Simulation summary

The removal of one surface atom as CuH(g) on initially bare Cu(100), after adsorbing 7.9 H per nm² (1.01 nm² cell) was studied in r2SCAN+rVV10 (remark: not checked against measurements; a rebuilt layer, which a real surface needn't reach; an upper bound), where its energy cost of removal at the easiest site found, with any ligands abstracted from the surface equals 4.09 eV.

Within rev-vdW-DF2//r2SCAN+rVV10, the removal of one surface atom as H2O(g) on initially bare m-HfO2(-111) after adsorption of 5.3 HCl/nm² (1.31 nm² cell) (remark: not checked against measurements; a rebuilt layer, which a real surface needn't reach; an upper bound) is found to have an energy cost of removal at the easiest site found, with any ligands abstracted from the surface of 1.10 eV.

Within rev-vdW-DF2//r2SCAN+rVV10, the removal of one surface atom as SiCl(g) on slab of Si0.5Ge0.5(100)-(2×1) with each dimer atom's dangling bond saturated by one Cl and a further 3.3 O atoms adsorbed per nm² (1.23 nm² cell) (remark: not checked against measurements; a rebuilt layer, which a real surface needn't reach; an upper bound; one random arrangement of the alloy) is found to have an energy cost of removal at the easiest site found, with any ligands abstracted from the surface of 5.18 eV.

Within rev-vdW-DF2//r2SCAN+rVV10, the removal of one surface atom as InCl3(g) on initially clean bixbyite In2O3(111) with 6.8 O atoms per nm² each replaced by 2 Cl (1.78 nm² cell) (remark: not checked against measurements; a rebuilt layer, which a real surface needn't reach; an upper bound) is found to have an energy cost of removal at the easiest site found, with any ligands abstracted from the surface of 1.12 eV.

The removal of one surface atom as SiF(g) on HF/Si(100) at a coverage of 3.4 HF per nm², starting from the clean p(2×2) buckled-dimer surface (1.18 nm² cell) was studied in RPBE//r2SCAN+rVV10 (remark: not checked against measurements; an upper bound), where its energy cost of removal at the easiest site found, with any ligands abstracted from the surface equals 5.31 eV.

Within RPBE//r2SCAN+rVV10, the removal of one surface atom as GeI2(g) on Ge(111) with one H on every top Ge atom after H→I exchange of 4.8 per nm² (1.25 nm² cell) (remark: not checked against measurements; an upper bound) is found to have an energy cost of removal at the easiest site found, with any ligands abstracted from the surface of 1.75 eV.

The removal of one surface atom as PtCl(g) on Cl-adsorbed Pt(110) (θ = 9.2 Cl/nm², initially adsorbate-free surface) (0.87 nm² cell) was studied in rev-vdW-DF2//r2SCAN+rVV10 (remark: not checked against measurements; an upper bound), where its energy cost of removal at the easiest site found, with any ligands abstracted from the surface equals 4.93 eV.

The removal of one surface atom as Ti(g) on O-exchanged, initially bare TiN(100) (1.4 N nm⁻² replaced) (0.71 nm² cell) was studied in r2SCAN+rVV10 (remark: not checked against measurements; an upper bound), where its energy cost of removal at the easiest site found, with any ligands abstracted from the surface equals 7.92 eV.